Crystal & Symmetry & System & Theory & Remark & Result \\
\hline
rhombohedral GaPd6Ba2As & No. 166 & neutral Ga self-interstitial, 30-atom supercell, referenced to the pure elements & DFT-r2SCAN & - & defect formation energy 0.7 eV \\
trigonal Sr2RaS3 & No. 164 & - & HISS & - & theoretical band gap Eg 3.7 eV \\
tetragonal HfGe2BiO8 & No. 119 & (1 0 0)-oriented surface, slab thickness = 3.4 Å & DFT-HSE06 & doubtful: it includes the strain energy of another functional's geometry & specific surface energy 0.8 J/m² \\
trigonal TaWVC3 & No. 156 & - & DFT-r2SCAN & - & length of lattice vector a 3.069 Å; length of lattice vector c 7.481 Å; ρ_calc 12.29 g/cc; mean nearest-neighbour (NN) spacing 2.152 Å; minimum interatomic distance 2.124 Å \\
LaMn2BSi2 & P4/mmm & - & DFT-HSE06 & - & D(E) averaged from about 0.4 eV below to about 0.4 eV above EF 0.229 states/eV per atom; spin polarization around the Fermi energy 44.31 %; largest on-site spin moment 1.431 μB \\
InSb3S6 & Cmc21 & sheet, 2 layers & TASK & - & effective mass of electrons 0.35 m_e \\
tetragonal In2AgCa3 & No. 123 & (1 1 0)-oriented surface, slab thickness = 13.1 Å & vdW-DF3-opt2 & - & work function Φ 3.5 eV \\
EuPtGe & P213 & (001) surface, 12.9 Å film & DFT-r2SCAN & - & specific surface energy 1.2 J/m² \\
YCuP & I41md & Ca substituting for Y, 1 in 10 & DFT-HSE06 & - & D(E) averaged from about 0.4 eV below to about 0.4 eV above EF 0.318 states/eV per atom \\
monoclinic Ga3Y & No. 12 & neutral He at an interstitial site, Y-rich case, periodic cell with 36 atoms & DFT-r2SCAN & - & defect formation energy 2.6 eV \\
Ti2Ag & I4/mmm & Cd substituting for Ti, 5.56% Cd & HSEsol & - & D(E) averaged from about 0.4 eV below to about 0.4 eV above EF 0.420 states/eV per atom \\
Ti2GaN & R3m & (11-20) surface, 8.9 Å film & DFT-r2SCAN & - & work function Φ 3.2 eV \\
monoclinic Al2GaN3 & No. 9 & - & DFT-r2SCAN & - & length of lattice vector a 5.404 Å; b lattice parameter 9.360 Å; length of lattice vector c 5.404 Å; ρ_calc 4.271 g/cc; mean nearest-neighbour (NN) spacing 1.896 Å; angle between the a and c axes of the conventional cell 109.5 degrees \\
orthorhombic WMoNb2V4Te16 & No. 38 & - & DFT-HSE06 & - & theoretical band gap Eg 0.0 eV \\
cubic AuNi4Hf & No. 216 & neutral Au on the Ni site, 24-atom supercell & DFT (LDA) & - & D(E) averaged from about 0.4 eV below to about 0.4 eV above EF 0.672 states/eV per atom \\
monoclinic SnGe4SSe4 & No. 8 & neutral O at an interstitial site, 30-atom supercell, referenced to the pure elements & DFT-PBEsol & - & defect formation energy -0.7 eV \\